First-principles data

At the r2SCAN meta-GGA level, Ga2In2Ag (No. 72) shows an electrons per atom (filled shells, Ag 4d) of 9.7, a band centre from the Fermi level (filled shells, Ag 4d) of -5.57 eV, an electrons per atom (filled shells, In 5s) of 1.1, a band centre from the Fermi level (filled shells, In 5s) of -5.25 eV, an electrons per atom (filled shells, In 5p) of 1.8 and a band centre from the Fermi level (filled shells, In 5p) of -3.54 eV. According to r2SCAN meta-GGA, InGa4Al (C2/m) has an interband ε2 (3 eV) of 14 and an interband ε2 (5 eV) of 2.7. At the r2SCAN meta-GGA level, Al9Ir3Sr2 (No. 15) shows a computed band gap with spin-orbit coupling of 0.00 eV. At the r2SCAN meta-GGA level, Y3Cu (Pnma) shows a plasma frequency of 1.43 eV, a rms Fermi velocity of 1.39 ×10⁵ m/s, a resistivity times mean free path of 36.1 ×10⁻¹⁶ Ω m², a lowest plasma frequency of 1.22 eV, a highest plasma frequency of 1.56 eV and a resistivity times mean free path along best axis of 31.5 ×10⁻¹⁶ Ω m².